[DFT (r2SCAN)] amorphous InGaZnO4 of low density (5.24 g/cm³), In atom (bonded to 6 O; to 5 O without the defect; 3.79 Å from the defect) at an O vacancy holding two H (charge 0; as two H on metals; the missing O was bonded to 2 Ga and 1 Zn; nearest metals Ga at 1.9 Å, Zn at 2.1 Å, Ga at 2.2 Å, In at 3.4 Å and Ga at 3.7 Å) (remark: such values missed their lab check, which had only other elements; a learned potential made the glass): quadrupole coupling constant C_Q of ¹¹⁵In = 220 MHz, η (EFG) = 0.88